Simulation summary

Zr2LiAu (P4/mmm) | HSE06 | DOS within ~0.2 eV of E_F 0.850 states/eV per atom | ⟨v_F⟩ 4.521 10⁵ m/s
RhNi4Al5 (P4/mmm) | LAK | DOS within ~0.2 eV of E_F 0.398 states/eV per atom
Mo3Rh2Pt (P4/mmm) | HSE06 | DOS within ~0.2 eV of E_F 0.410 states/eV per atom | modulus of rigidity (Hill average) 169.3 GPa | Hill-averaged Young's modulus 429.2 GPa | second-order elastic constant C11 636.9 GPa | second-order elastic constant C12 75.41 GPa | second-order elastic constant C13 209.9 GPa
Re2SSeTe2 (P3m1) | PBEsol | DOS within ~0.2 eV of E_F 0.928 states/eV per atom | highest spin magnetic moment among all atomic sites 0.000 μB
Ge2Te3 (R-3m) | HSE06 | DOS within ~0.2 eV of E_F 0.459 states/eV per atom
Ca2NiP (Amm2) | LAK | DOS within ~0.2 eV of E_F 0.601 states/eV per atom | ⟨v_F⟩ 2.726 10⁵ m/s
TiNi2Ga (P4/mmm) | vdW-DF-C09 | DOS within ~0.2 eV of E_F 0.764 states/eV per atom | ⟨v_F⟩ 2.711 10⁵ m/s
FeSi2 (I4/mcm) | r²SCAN (remark: not the ground state) | DOS within ~0.2 eV of E_F 0.293 states/eV per atom | degree of spin polarisation around E_F -10.36 % | highest spin magnetic moment among all atomic sites 1.359 μB
AuCu4Pd (F-43m) | r²SCAN | DOS within ~0.2 eV of E_F 0.415 states/eV per atom
PtGeSi (F-43m) | LDA | DOS within ~0.2 eV of E_F 0.411 states/eV per atom | ⟨v_F⟩ 8.751 10⁵ m/s
YTiF6 (Fm-3m) | r2SCAN+rVV10 (remark: doubtful: the run may have ended in a false, metastable or unconverged electronic or spin state) | DOS within ~0.2 eV of E_F 0.923 states/eV per atom
Ta2WAl3 (R-3m) | optB86b-vdW | DOS within ~0.2 eV of E_F 0.635 states/eV per atom
LaHf3 (Cmmm) | LDA | DOS within ~0.2 eV of E_F 1.309 states/eV per atom | ⟨v_F⟩ 3.700 10⁵ m/s
TiRuCu4 (F-43m), fixed TiAgCu4 cell | WC | DOS within ~0.2 eV of E_F 1.112 states/eV per atom
NbTi2CN2 (Amm2) | r²SCAN | DOS within ~0.2 eV of E_F 0.633 states/eV per atom | orientationally averaged unscreened plasma frequency 3.086 eV | mean ρ_0 × λ over crystal directions 13.45 10⁻¹⁶ Ω m²
AgSbS (Pmn21), fixed CuSbS cell | PBEsol | DOS within ~0.2 eV of E_F 0.306 states/eV per atom
NbZn2 (P6/mmm) | HISS+SOC | DOS within ~0.2 eV of E_F 0.234 states/eV per atom | ⟨v_F⟩ 5.549 10⁵ m/s
ZrNb3C3 (R3m), under 4.5 GPa pressure | HSE06 (remark: doubtful: the average over energy may be far from the value at the Fermi level itself, and can even change the other way) | DOS within ~0.2 eV of E_F 0.562 states/eV per atom
Sc2TiZnN (P4/mmm) | HSE06 | DOS within ~0.2 eV of E_F 0.319 states/eV per atom
NbVN2 (Imm2) | r²SCAN | DOS within ~0.2 eV of E_F 0.119 states/eV per atom
ScAgCd2 (Fm-3m), biaxial ε_∥ = -0.8%, (111) plane | HSEsol | DOS within ~0.2 eV of E_F 0.361 states/eV per atom | ⟨v_F⟩ 6.874 10⁵ m/s | strain energy per atom 1.484 meV/atom | half-trace of the in-plane stress tensor (compression negative) -1.616 GPa
rhombohedral perovskite LaCuO3, biaxial ε_∥ = -0.5%, (10-10) plane | LDA | DOS within ~0.2 eV of E_F 0.260 states/eV per atom | strain energy per atom 0.429 meV/atom | half-trace of the in-plane stress tensor (compression negative) -1.249 GPa
Lu3Zr (Pm-3m) | rev-vdW-DF2 | DOS within ~0.2 eV of E_F 1.325 states/eV per atom
LaZn2InGe (Imm2) | LDA | DOS within ~0.2 eV of E_F 0.365 states/eV per atom
Zr3TiO (Pm-3m) | PBEsol+U | DOS within ~0.2 eV of E_F 0.852 states/eV per atom | modulus of rigidity (Hill average) 70.65 GPa | Hill-averaged Young's modulus 181.5 GPa | second-order elastic constant C11 228.7 GPa | second-order elastic constant C12 96.43 GPa | second-order elastic constant C44 73.81 GPa
MoNi2Ga (P4/mmm) | WC | DOS within ~0.2 eV of E_F 0.856 states/eV per atom
TaRu5 (P4/mmm) | HSEsol+SOC | DOS within ~0.2 eV of E_F 0.747 states/eV per atom
BaInSiF (P4/nmm) | v2-sregTM | DOS within ~0.2 eV of E_F 0.122 states/eV per atom
LaCuSi (P-6m2) | PBEsol | DOS within ~0.2 eV of E_F 0.724 states/eV per atom | ⟨v_F⟩ 2.720 10⁵ m/s | orientationally averaged unscreened plasma frequency 3.002 eV | ħω_p,ab 3.390 eV | c-axis unscreened plasma energy 2.016 eV | mean ρ_0 × λ over crystal directions 22.69 10⁻¹⁶ Ω m²
TiPdNiGa (F-43m) | PBEsol | DOS within ~0.2 eV of E_F 0.825 states/eV per atom | ⟨v_F⟩ 2.959 10⁵ m/s | modulus of rigidity (Hill average) 29.60 GPa | Hill-averaged Young's modulus 84.17 GPa | second-order elastic constant C11 187.9 GPa | second-order elastic constant C12 175.8 GPa
ScHfSnN (P-6m2) | rSCAN | DOS within ~0.2 eV of E_F 0.338 states/eV per atom
WV2C2 (R-3m) | vdW-DF3-opt1 | DOS within ~0.2 eV of E_F 0.729 states/eV per atom